Simulation summary

## CsPaSe3 (P6_3/mmc, #194)
HSEsol results
calculated E_gap: 1.46 eV

## Os6B5 (P6_3/mmc, #194), spin-paired calculation
r2SCAN meta-GGA results
bulk modulus: 377 GPa

## Ni2ZrO4 (P4_1, #76)
r²SCAN+U results
formation energy per atom: -2.19 eV/atom

## TiGeMoO6 (P-1, #2)
r²SCAN+U results
total magnetic moment per atom: 0.00 Bohr magnetons per atom

## ThVO3 (Pnma, #62)
r²SCAN+U results
G: 73 GPa
elastic modulus: 191 GPa

## RaAc2O4 (Cmcm, #63)
HSE06 hybrid DFT results
calculated E_gap: 4.04 eV

## CuCdAlTe3 (Cm, #8)
HSE06+D3 results
calculated direct gap Eg^dir: 1.65 eV
calculated band gap including spin-orbit coupling: 1.49 eV
ρ_calc: 5.69 g/cm^3
E_compound − E_competing phases: 18 meV atom⁻¹

## MgCN2 (R-3m, #166), (01-12) slab
r2SCAN meta-GGA results
surface energy per unit area: 0.55 J/m²

## Fe3Cu5 (P2_1/m, #11)
r2SCAN meta-GGA results
formation energy per atom: 0.02 eV/atom

## Al7B16 (Pmmm, #47), spin-paired calculation
r2SCAN meta-GGA results
cell volume per atom: 8.7 Å3/atom

## CuCoB2O5 (C2/c, #15)
r²SCAN+U results
calculated direct gap Eg^dir: 1.69 eV

## MgGa2GeO6 (C2/c, #15)
r2SCAN meta-GGA results
calculated E_gap: 2.89 eV

## Pd5As3 (Cmc21)
r²SCAN+rVV10 results
formation energy per atom: -0.33 eV/atom

## CuCdNb4Br4F24 (P-1, #2), (011) slab
r²SCAN+rVV10 results
surface energy per unit area: 0.18 J/m²

## LaZnO2 (P4/mmm, #123)
r2SCAN meta-GGA results
ρ_calc: 7.07 g/cm^3
E_compound − E_competing phases: 332 meV atom⁻¹
energy of cohesion: 5.15 eV/atom
density of states at the Fermi energy: 0.28 per eV per atom

## SrCa2In2N4 (Cmmm)
r2SCAN meta-GGA results
cell volume per atom: 17.3 Å3/atom

## ScAlTiO5 (P-1)
r2SCAN meta-GGA results
ρ_calc: 3.68 g/cm^3
E_compound − E_competing phases: 48 meV atom⁻¹
energy of cohesion: 6.75 eV/atom

## Au5Ge2As3 (P1)
r²SCAN+rVV10 results
cell volume per atom: 20.4 Å3/atom

## ZrTaN3 (R3c, #161)
r2SCAN meta-GGA results
total magnetic moment per atom: 0.00 Bohr magnetons per atom

## Hf7Si (Fmmm)
r2SCAN meta-GGA results
cell volume per atom: 21.0 Å3/atom

## MnGaSi (P4/mmm)
r2SCAN meta-GGA results
maximum on-site magnetic moment: 2.27 μB
magnetization: 0.59 T
magnitude of the spin polarization at the Fermi level: 18 %
min(E_non-FM) − EFM: 7 meV per magnetic atom

## BaCoNbN3 (P2_1/m, #11)
the learned potential PET-OMATPES, at its own relaxed structure and not DFT's results
equilibrium volume predicted by a machine-learned interatomic potential: 15.90 Å3/atom
MLIP formation energy (MLIP-relaxed structures): -0.660 eV/atom
formation energy with respect to competing phases, with relaxations and energies from the same ML interatomic potential: 185 meV atom⁻¹

## BiFe3O6 (Pna2_1, #33)
r²SCAN+U results
maximum on-site magnetic moment: 3.93 μB
magnetization: 0.00 T
min(E_non-FM) − EFM: -190 meV per magnetic atom

## TiWN2 (P41)
r2SCAN meta-GGA results
cell volume per atom: 9.8 Å3/atom

## 6H-BaTcO3
r2SCAN meta-GGA results
G: 74 GPa
elastic modulus: 189 GPa

## LiCo2Rh (Pm, #6)
r2SCAN meta-GGA results
cell volume per atom: 11.9 Å3/atom

## Ga5Ge3 (P2/m, #10), spin-paired calculation
r2SCAN meta-GGA results
formation energy per atom: 0.04 eV/atom

## WMo3N6 (P-62m)
r2SCAN meta-GGA results
cell volume per atom: 11.0 Å3/atom

## Cs2RuH8 (C2/c, #15)
r2SCAN meta-GGA results
average energy required to remove all H2: 0.73 eV per molecule
theoretical gravimetric H2 release capacity: 2.15 %

## TiVN2 (P4/mmm)
PBEsol+DMFT at 600 K with a fixed double counting, paramagnetic results
energy gap from paramagnetic DMFT: 0.0 eV
DMFT mass enhancement 1/Z: 1.86
DMFT Sommerfeld coefficient per mole of formula units: 11.6 mJ/(mol K²)
largest instantaneous local magnetic moment along one axis from DMFT: 1.91 μB
maximum single-axis long-lived local moment of the paramagnetic phase from DMFT: 0.81 μB

## Zn3SnSe5 (Pm, #6)
r²SCAN+rVV10 results
calculated E_gap: 0.00 eV

## FeGa2Sn (P-4)
r2SCAN meta-GGA results
cell volume per atom: 19.6 Å3/atom